At the rev-vdW-DF2//r²SCAN+rVV10 level, the reaction O-[C3H9Si]* + Mn(iPr-amd)2 → O-Mn(iPr-amd)* + [C3H9Si]iPr-amd (Mn(iPr-amd)2 = bis(N,N'-diisopropylacetamidinato)manganese) at a full inhibitor layer of (dimethylamino)trimethylsilane (bound by SiMe3(NMe2) + H* → SiC3H9* + C2H7N; 0.7 per nm²) on methylated a-SiO2 (SiOCH model) with 2.8 Si-CH3 and 1.4 OH per nm² (1.45 nm² cell) (remark: not checked against measurements; one patch of a glass that a learned potential made; the slab may have a lower form) shows a transition-state energy (relative to the separated reactants) of 1.29 eV, an activation barrier (from the adsorbed state) of 2.20 eV, a reaction energy (from the separated reactants to the adsorbed products) of -0.01 eV and a reaction energy (from the separated reactants to the separated products) of 1.08 eV.
At the rev-vdW-DF2//r²SCAN+rVV10 level, the reaction O-H* + LaCp3 → O-La(C5H5)2* + CpH (LaCp3 = tris(cyclopentadienyl)lanthanum) at a full inhibitor layer of butanethiol (bound by BuSH + OH* → C4H9S* + H2O; 3.3 per nm²), less one molecule per cell, on amorphous HfO2 with 6.7 OH per nm² (1.19 nm² cell) (remark: not checked against measurements; one patch of a glass that a learned potential made) shows a transition-state energy (relative to the separated reactants) of -0.59 eV, an activation barrier (from the adsorbed state) of 0.71 eV, a shift of the transition-state energy by the inhibitor (inhibited less uninhibited surface, each at its best site) of 0.29 eV, a reaction energy (from the separated reactants to the adsorbed products) of -0.90 eV and a reaction energy (from the separated reactants to the separated products) of -0.23 eV.
At the rev-vdW-DF2//r²SCAN+rVV10 level, the reaction Ru(tmm)(CO)3 → Ru(tmm)(CO)2* + CO* (Ru(tmm)(CO)3 = tricarbonyl(trimethylenemethane)ruthenium) at a full inhibitor layer of 1,3-diisopropylimidazol-2-ylidene (bound by IiPr → C9H15N2* + ½ H2; 1.9 per nm²), less one molecule per cell, on bare (0001) face of ruthenium (1.57 nm² cell) (remark: not checked against measurements; a higher saddle may lie on the way) shows a transition-state energy (relative to the separated reactants) of -3.29 eV, an activation barrier (from the adsorbed state) of 0.05 eV and a shift of the transition-state energy by the inhibitor (inhibited less uninhibited surface, each at its best site) of 0.04 eV.
At the optB88-vdW//r²SCAN+rVV10 level, the reaction [C2H3O2]* + MoO2(acac)2 → acac* + [C2H3O2]MoO2(acac)* (MoO2(acac)2 = bis(acetylacetonato)dioxomolybdenum) at a full inhibitor layer of acetic acid (bound by AcOH → C2H3O2* + ½ H2; 7.4 per nm²), less one molecule per cell, on bare W(110) (1.48 nm² cell) (remark: not checked against measurements; from a constrained structure, not a true saddle; its electronic state is in doubt) shows a transition-state energy (relative to the separated reactants) of 5.56 eV and an activation barrier (from the adsorbed state) of 6.50 eV.
At the RPBE//r²SCAN+rVV10 level, the reaction Ru(cymene)(chd) → C16H21Ru* + H* (by C-H scission; Ru(cymene)(chd) = (1,3-cyclohexadiene)(p-cymene)ruthenium) on bare (110) face of molybdenum (1.12 nm² cell) (remark: r2SCAN+rVV10 missed its lab check on barriers; crowded by its periodic images) shows a transition-state energy (relative to the separated reactants) of 0.49 eV.
At the RPBE//r²SCAN+rVV10 level, the reaction N-H* + MoF6 → N-MoF5* + HF on (111) face of TiN with a complete NH adlayer in the bulk-continuation nitrogen sites (0.93 nm² cell) (remark: r2SCAN+rVV10 missed its lab check on barriers) shows a transition-state energy (relative to the separated reactants) of 1.35 eV.
According to ωB97M-V//r²SCAN+rVV10, the reaction Ru(tmm)(CO)3 → Ru(tmm)(CO)2* + CO (Ru(tmm)(CO)3 = tricarbonyl(trimethylenemethane)ruthenium) on bare amorphous Al2O3 (1.11 nm² cell) (remark: r2SCAN+rVV10 missed its lab check on barriers; one patch of a glass that a learned potential made) has a transition-state energy (relative to the separated reactants) of -0.17 eV.
At the optB88-vdW//r²SCAN+rVV10 level, the reaction C2H2N3* + H2O → triazole + OH* at a full inhibitor layer of 1,2,4-triazole (bound by triazole → C2H2N3* + ½ H2; 5.4 per nm²) on bare Cu(111) (1.48 nm² cell) (remark: r2SCAN+rVV10 missed its lab check on layers' densities and losses; from a constrained structure, not a true saddle) shows a transition-state energy (relative to the separated reactants) of 0.03 eV.
According to rev-vdW-DF2//r²SCAN+rVV10, the reaction MoO2Cl2 → MoOCl2* + O* at a full inhibitor layer of butanethiol (bound by BuSH → C4H9S* + ½ H2; 6.5 per nm²) on bare NiAl(110) (0.92 nm² cell) (remark: not checked against measurements; from a constrained structure, not a true saddle; includes a rearrangement of the surface; the inhibitors move aside, over an unknown barrier; the top may be a constrained point on the way into the layer) has a transition-state energy (relative to the separated reactants) of 1.33 eV and a shift of the transition-state energy by the inhibitor (inhibited less uninhibited surface, each at its best site) of 2.97 eV.
At the optB88-vdW//r²SCAN+rVV10 level, the reaction Mo(CO)6 → Mo(CO)5* + CO at a full inhibitor layer of octylphosphonic acid (bound by OctPO3H2 + NH2* → PC8H18O3* + NH3; 4.3 per nm²), less one molecule per cell, on amorphous Si3N4 with 4.3 NH2 and 4.3 NH per 100 Å² of surface (1.16 nm² cell) (remark: not checked against measurements; a structure isn't fully relaxed; from a constrained structure, not a true saddle; its edge-sharing tetrahedra may be unusually reactive; one patch of a glass that a learned potential made; the reference layer relaxed to a lower form; the slab has a lower form) shows a transition-state energy (relative to the separated reactants) of 5.38 eV, an activation barrier (from the adsorbed state) of 6.04 eV and a shift of the transition-state energy by the inhibitor (inhibited less uninhibited surface, each at its best site) of 4.95 eV.
At the r²SCAN+rVV10 level, the reaction MoCl5 → MoCl4* + Cl* at a full inhibitor layer of bis(dimethylamino)dimethylsilane (bound by SiMe2(NMe2)2 + H* → SiC4H12N* + C2H7N; 2.0 per nm²), less one molecule per cell, on a-MoO3 with 4.1 OH/nm² (Mo native oxide model) (1.46 nm² cell) (remark: not checked against measurements; one patch of a glass that a learned potential made; the reference layer relaxed to a lower form; the top may be a constrained point on the way into the layer) shows a transition-state energy (relative to the separated reactants) of -0.65 eV, an activation barrier (from the adsorbed state) of 0.79 eV and a shift of the transition-state energy by the inhibitor (inhibited less uninhibited surface, each at its best site) of 0.12 eV.